Calculated properties

Mo₅W₃N₄ (Pmm2), neutral N vacancy (V_N) (site 2 of 4), 24-site supercell, all Δμ = 0 relative to the elemental phases; PBEsol; defect formation enthalpy ΔH_f: 0.9 eV
PtSeTe (P3̄m1), neutral Te-on-Pt antisite (Te_Pt) (next to 3 Se and 3 Te), 36-site supercell, all Δμ = 0 relative to the elemental phases; r2SCAN+D3(BJ); defect formation enthalpy ΔH_f: 1.9 eV